{"formula": "Zr4MgN5(31-2) surface", "sg": "C2/m, #12", "xc": "DFT (r2SCAN)", "surface energy γ [J/m^2]": 1.50}